Within MACE-MPA-0+D3(BJ) (machine-learned potential), a 2D sheet of monoclinic HfZrS3Se (space group C2/m) (3 ML) is found to have a cleavage energy of 0.45 J/m^2.
Within r2SCAN, tetragonal Y2CoNi3Si4 (space group P-4m2) is found to have a cell length a of 3.932 angstrom, a lattice parameter c of 9.475 angstrom, a ρ of 5.954 g cm⁻³, an average distance from each atom to its closest neighbor of 2.447 angstrom and an avg. distance from Si to its 4 NNs of 2.304 angstrom.
tetragonal Sr4PbSe5 (space group I4/m) was studied in PBEsol, where its elastic-constant Debye temperature T_D equals 244.5 K.
Within HSE06, monoclinic Rh2In5 (space group C2/m) is found to have a density of electronic states g(E) within roughly 0.2 eV on either side of the Fermi level of 0.235 states/eV per atom.
Within PBEsol, substitutional Ga on the In site in monoclinic In2Si2O7 (space group C2/m) (1/8 substitution) is found to have a ΔE_sub of -0.23 eV.
Within HSE06, substitutional Ba on the K site (12-fold site) in rhombohedral K8Na3Tl13 (space group R-3m) (1/8 substitution) is found to have a density of electronic states g(E) within roughly 0.4 eV on either side of the Fermi level of 0.214 states/eV per atom.
Within r2SCAN, orthorhombic Pb2Cd6Se4Te3S (space group Fmm2) is found to have an orientationally averaged effective hole mass (harmonic average) of 1.414 m₀.
Within PET-OMAD-S (machine-learned potential), monoclinic K4Pt2Te3Se (space group Cm) is found to have a B_0 of 24 GPa.